moly disulfide, lattice S atom given an initial recoil energy, 2H polytype, bonded to 3 Mo, 150-atom supercell at 0 K, r2SCAN+rVV10 lattice, recoil along [-0.11 -0.89 1 -0.55], 104° off a bond direction, passing 1.1 Å from the S atom 4.7 Å ahead; r2SCAN molecular dynamics (remark: not checked against measurements; from the kinematics of one head-on collision with a free atom); threshold H ion energy for any lasting displacement damage: 116 eV; threshold He ion energy for any lasting displacement damage: 34.7 eV; threshold B ion energy for any lasting displacement damage: 18.2 eV; threshold F ion energy for any lasting displacement damage: 14.7 eV; threshold Ar ion energy for any lasting displacement damage: 13.9 eV; threshold As ion energy for any lasting displacement damage: 16.3 eV
boron nitride, lattice B atom given an initial recoil energy, hexagonal BN structure, atom with 3 N neighbours, 192 atoms at 0 K, lattice from r2SCAN+rVV10, recoil direction [-0.46 -0.54 1 -0.4] (46° from a bond), passing 1.0 Å from the N atom 1.0 Å along the path; r2SCAN molecular dynamics (remark: not checked against measurements; from the kinematics of one head-on collision with a free atom); threshold H ion energy for any lasting displacement damage: 75.9 eV; threshold He ion energy for any lasting displacement damage: 30.0 eV; threshold B ion energy for any lasting displacement damage: 23.7 eV; threshold F ion energy for any lasting displacement damage: 25.6 eV; threshold Ar ion energy for any lasting displacement damage: 35.3 eV; threshold As ion energy for any lasting displacement damage: 53.8 eV